Calculated properties

Calculations on tetragonal BaCaZr₂O₆ (space group P4/mmm, No. 123) with SevenNet-0 (machine-learned potential) yield a formation enthalpy of -3.18 eV atom⁻¹.